Simulation summary

Task: estimate the r²SCAN on HSE06 geometries result for a C–La defect pair (C_O–La_Hf) in ferroelectric orthorhombic HfO₂ (charge 0, spin 1/2, on the O site with 4 Hf at a mean 2.18 Å, about C1 symmetry, nucleus: Hf with 7 O at 1.99 to 2.61 Å and 1 C at 2.14 Å, 2.14 Å from the atom with the most spin) (remark: the electron may be partly the host's own).
Answer: net spin on the atom (in its Voronoi cell) 0.000 electrons

Task: estimate the DD-PBE0 on HSE06 geometries result for Sc incorporated on the Si sublattice (Sc_Si) in 4H-SiC (4H polytype, charge 0, spin 1/2, on the quasi-cubic site of Si, about Cs symmetry, nucleus: Si with 4 C at 1.86 to 1.89 Å, 4.5 Å from the atom with the most spin, mean of 2 alike).
Answer: net spin on the atom (in its Voronoi cell) 0.009 electrons